Calculations on GaAl2PAs2 [I-4m2] (uniaxial [001] strain of -2%) with hybrid DFT (HSE06) yield a calculated band gap of 2.00 eV.
With HISS, we obtain for Y2Sc2Se3S [Pm] (-3% biaxial strain in the (001) plane, other dimensions held) a calculated band gap of 0.00 eV.
With DFT (r2SCAN), we obtain for MgHg2Te3 [P3m1] a formation energy of -0.48 eV/atom.
With DFT (PBEsol), we obtain for LaYP2 [P4/mmm] a longitudinal speed of sound in a polycrystal of 5.575 km/s, a transverse speed of sound in a polycrystal of 3.274 km/s and an elastic Debye temperature of 372.5 K.
Calculations on SrZnInGa2 [Imm2] with DFT (PBEsol) (remark: without LO-TO splitting) yield a highest zone-center phonon of 221 cm-1.
With DFT (PBEsol), we obtain for CdIn2SiP4 [I-42m] an electron effective mass of 0.11 m_e.
With AM05, we obtain for NbIr3 [Pm-3m] a density of states within about 0.4 eV of the Fermi level of 0.427 states/eV per atom.
Calculations on Cd3PbS4 [Pm-3m] with DFT (LDA) yield a volume of 20.7 Å³/atom.